DFT results

Pd-Ga compound Pd$_{2}$Ga (Pnma) / DFT-r2SCAN / spin polarisation of the current, negative for the minority spin: 0.0 % / lowest plasma frequency of any direction: 3.55 eV / highest plasma frequency of any direction: 5.50 eV / resistivity times mean free path: 13.2 10⁻¹⁶ Ω m² / resistivity times mean free path, along the best axis: 11.0 10⁻¹⁶ Ω m² / resistivity times mean free path, along the worst axis: 21.3 10⁻¹⁶ Ω m²
Na2RuPdAs2 (P4/nmm) / DFT-r2SCAN / spin polarisation of the current, negative for the minority spin: 0.0 % / lowest plasma frequency of any direction: 0.71 eV / highest plasma frequency of any direction: 4.02 eV / resistivity times mean free path: 18.6 10⁻¹⁶ Ω m² / resistivity times mean free path, along the best axis: 12.8 10⁻¹⁶ Ω m² / resistivity times mean free path, along the worst axis: 211.4 10⁻¹⁶ Ω m²
Th$_{2}$Al$_{2}$C$_{3}$ (thorium aluminum carbide) (C2/m) / DFT-r2SCAN / spin polarisation of the current, negative for the minority spin: 0.0 % / lowest plasma frequency of any direction: 1.29 eV / highest plasma frequency of any direction: 1.98 eV / resistivity times mean free path: 65.9 10⁻¹⁶ Ω m² / resistivity times mean free path, along the best axis: 43.0 10⁻¹⁶ Ω m² / resistivity times mean free path, along the worst axis: 109.8 10⁻¹⁶ Ω m²
YSc3Ge4 (Pmm2) / DFT-r2SCAN / spin polarisation of the current, negative for the minority spin: 0.0 % / lowest plasma frequency of any direction: 2.00 eV / highest plasma frequency of any direction: 5.68 eV / resistivity times mean free path: 16.9 10⁻¹⁶ Ω m² / product of resistivity and mean free path along the best axis: 7.6 10⁻¹⁶ Ω m² / resistivity times mean free path, along the worst axis: 62.1 10⁻¹⁶ Ω m²
SnSiP (P-3m1) / DFT-r2SCAN / spin polarisation of the current, negative for the minority spin: 0.0 % / lowest plasma frequency of any direction: 1.23 eV / highest plasma frequency of any direction: 5.66 eV / resistivity times mean free path: 20.2 10⁻¹⁶ Ω m² / resistivity times mean free path, along the best axis: 14.3 10⁻¹⁶ Ω m² / resistivity times mean free path, along the worst axis: 116.6 10⁻¹⁶ Ω m²
HfNbCS$_{2}$ (P3m1) / DFT-r2SCAN / spin polarisation of the current, negative for the minority spin: 0.0 % / lowest plasma frequency of any direction: 1.01 eV / highest plasma frequency of any direction: 4.66 eV / resistivity times mean free path: 20.2 10⁻¹⁶ Ω m² / resistivity times mean free path, along the best axis: 13.8 10⁻¹⁶ Ω m² / resistivity times mean free path, along the worst axis: 285.0 10⁻¹⁶ Ω m²
ScReB$_{2}$ (scandium rhenium boride) (Pnma) / DFT-r2SCAN / spin polarisation of the current, negative for the minority spin: 0.0 % / lowest plasma frequency of any direction: 1.05 eV / highest plasma frequency of any direction: 1.48 eV / resistivity times mean free path: 86.9 10⁻¹⁶ Ω m² / resistivity times mean free path, along the best axis: 73.2 10⁻¹⁶ Ω m² / resistivity times mean free path, along the worst axis: 115.0 10⁻¹⁶ Ω m²
NaAl$_{5}$Ge (sodium aluminum germanide) (Amm2) / r²SCAN+rVV10 / spin polarisation of the current, negative for the minority spin: 0.0 % / root-mean-square Fermi velocity: 8.47 10⁵ m/s / lowest plasma frequency of any direction: 3.17 eV / resistivity times mean free path: 15.1 10⁻¹⁶ Ω m² / resistivity times mean free path, along the best axis: 10.0 10⁻¹⁶ Ω m² / resistivity times mean free path, along the worst axis: 37.5 10⁻¹⁶ Ω m²